Calculated properties

HISS run on regular Si-Si bond near the nitrogen-incorporated SiO2/Si(001) interface, 1.2 Å into the Si from interface 1, total charge 0, reaction: Si-Si + H2O → Si-OH + H-Si (remark: one path at one site in one model; not checked against measurements) finished: energy of the initial state relative to the neutral site alone and H2O in the gas = -0.23 eV, energy of the transition state relative to the neutral site alone and H2O in the gas = 2.10 eV, energy of the final state relative to the neutral site alone and H2O in the gas = 0.43 eV